{"compound": "tetragonal ordered HgBr0.5I0.5", "space_group": "P42cm, no. 101", "system": "cell parameters taken from Au2BrI", "method": "r²SCAN+D3(BJ)", "lowest optical phonon at the zone centre (negative if imaginary) [cm⁻¹]": -77.08}
{"compound": "monoclinic Ga2Al3O8", "space_group": "C2/m, no. 12", "method": "SevenNet-0 (machine-learned potential)", "lowest optical phonon at the zone centre (negative if imaginary) [cm⁻¹]": 142.8}
{"compound": "Mg2CdZn2Se5", "space_group": "Imm2", "method": "r2SCAN", "lowest optical phonon at the zone centre (negative if imaginary) [cm⁻¹]": 40.14, "mean lattice thermal conductivity at 300 K [W/(m K)]": 7.106, "mean lattice thermal conductivity at 300 K with a single isotope of each element [W/(m K)]": 7.415}
{"compound": "Pd2AuIn4", "space_group": "C2/m", "system": "+1.5% shear strain between [010] and [001]", "method": "MACE-MPA-0 (machine-learned potential)", "lowest optical phonon at the zone centre (negative if imaginary) [cm⁻¹]": 51.33}
{"compound": "monoclinic BaCuBiTe3", "space_group": "P21/m, no. 11", "method": "PBEsol", "lowest optical phonon at the zone centre (negative if imaginary) [cm⁻¹]": 27.34, "mean lattice thermal conductivity at 300 K [W/(m K)]": 0.748, "mean lattice thermal conductivity at 300 K with a single isotope of each element [W/(m K)]": 0.750}
{"compound": "monoclinic Ca2HfVSb4", "space_group": "P2/m, no. 10", "method": "PBEsol", "lowest optical phonon at the zone centre (negative if imaginary) [cm⁻¹]": 43.85}
{"compound": "orthorhombic NiAgCu3", "space_group": "Imm2, no. 44", "system": "(001) biaxial strain, ε = +3%", "method": "PBEsol", "lowest optical phonon at the zone centre (negative if imaginary) [cm⁻¹]": 94.56}
{"compound": "tetragonal ZrTiPd", "space_group": "P4/mmm, no. 123", "method": "PBEsol", "lowest optical phonon at the zone centre (negative if imaginary) [cm⁻¹]": 87.77, "resistivity from phonons at 300 K (in the basal plane) [μΩ cm]": 29.90, "resistivity from phonons at 300 K (along c) [μΩ cm]": 40.65, "electron-phonon coupling constant λ": 0.492, "electrons' mean free path at 300 K [nm]": 5.084}